DFT results

Q: What does HSE give for intermetallic Ta2RuNiSn2 in #122?
A: The computed band gap is 0.65 eV.

Q: What does BLYP give for BaZn2MgSi2O8 in #147?
A: The mean electron effective mass is 0.39 m_e.

Task: estimate the HSE result for InB3AsPSb2 in P1.
Answer: formation energy 0.22 eV/atom

Task: estimate the GGA-PBEsol result for KNaAsH in P3m1 (remark: doubtful).
Answer: mean electronic relative permittivity 5.622 and long-wavelength refractive index (mean over directions) 2.371

Task: estimate the HSE result for Mg4Cu4As3P in #107.
Answer: volume 16.2 Å³/atom

Q: What does r²SCAN give for intermetallic Rh3MgIn2 in #164?
A: The density of states within about 0.4 eV of the Fermi level is 0.254 states/eV per atom and the energy of mixing from RhIn and RhMg in the Pm-3m structure is -101.8 meV/atom.

Task: estimate the GGA-PBEsol result for intermetallic NiAu2Ga in #47.
Answer: lowest optical phonon at the zone centre (negative if imaginary) 40.82 cm⁻¹

Task: estimate the HSE result for V3AlC2 in P63/mmc.
Answer: bulk modulus 223 GPa

Task: estimate the r²SCAN result for vanadium lead oxide (VPbO2) in #166 (+3% uniaxial strain along [1-100], other dimensions held).
Answer: net magnetic moment 0.46 μB/atom

Task: estimate the SCAN0 result for Ga2TeSSe in #9.
Answer: computed band gap 3.34 eV

Q: What does DFT-LDA give for NiAg3In2 in Pm (on the lattice of AuAg3In2)?
A: The density of states within about 0.2 eV of the Fermi level is 0.381 states/eV per atom.

Task: estimate the rVV10 result for Zr2SSe2Te in Cm (-1.5% uniaxial strain along [010], other dimensions held) (remark: without LO-TO splitting).
Answer: highest zone-center phonon frequency 289 cm-1

Q: What does SevenNet-l3i5 (machine-learned potential) give for In6N3S2O in #12 (remark: doubtful: the cell is unstable against strain in DFT)?
A: The shear modulus (Hill average) is 36.54 GPa, the Young's modulus (Hill average) is 96.75 GPa, the Poisson's ratio (Hill average) is 0.324, the longitudinal speed of sound in a polycrystal is 4.559 km/s, the transverse speed of sound in a polycrystal is 2.327 km/s and the elastic Debye temperature is 304.1 K.

Q: What does Stillinger-Weber (force field) give for Hg4SSe3 in #8?
A: The shear modulus (Hill average) is 20.00 GPa, the Young's modulus (Hill average) is 53.55 GPa, the Poisson's ratio (Hill average) is 0.339, the longitudinal speed of sound in a polycrystal is 3.176 km/s, the transverse speed of sound in a polycrystal is 1.568 km/s and the elastic Debye temperature is 174.0 K.

In the lab, CuInS2 (chalcopyrite) shows a band gap of 1.5 eV (direct, rounded value).
Task: estimate the PBEsol+D3(BJ) result for CuAu-ordered CuInS2 in P-4m2 (remark: doubtful: the gap is so narrow that the bands may be crossed or inverted).
Answer: computed band gap 0.07 eV

Task: estimate the r²SCAN result for copper scandium aluminum selenide (Cu2ScAlSe4) in #121 (remark: without LO-TO splitting).
Answer: highest zone-center phonon frequency 352 cm-1